DFT results

We ran HSE on GeBi2Te4 [#166] and found that its calculated smallest direct gap is 1.077 eV. When it is measured, the band gap is 0.19 eV (trigonal). When Al4Ru5Nb [#123] is calculated with GGA-PBEsol (remark: without LO-TO splitting), the highest zone-center phonon frequency is 356 cm⁻¹. When ordered Zr0.5Ti2.5S4 [#65] (uniaxial strain ∥ [001]: +3%, transverse dimensions constant) is calculated with r²SCAN, the calculated band gap is 0.00 eV. When Ir2PdPtFe6 [#99] is calculated with HSE (remark: not the ground state; doubtful: it relaxed to a cell whose proportions differ from the given one's by over 8%), the density of states within about 0.2 eV of the Fermi level is 0.250 states/eV per atom, the spin polarisation near the Fermi level is -18.77 % and the largest spin moment on one atom is 3.652 μB. When WSiO4 [#47] (ordered, space group Pmm2, 50% unlike pairs) is calculated with LAK (remark: doubtful: it includes the strain energy of another functional's geometry), the formation energy is -2.29 eV per atom. When ordered ZnS0.5Se0.25Te0.25 [#160] is calculated with PET-OMat-S (machine-learned potential), the formation energy is -0.37 eV per atom. We ran DFT-LDA on SnMo2Se6 [#8] (remark: doubtful: it includes the strain energy of another functional's geometry) and found that its formation energy is -0.42 eV per atom. When Ir2NiCuAl6 [Amm2] (at 10 GPa) is calculated with r²SCAN, the volume is 12.8 Å³ per atom.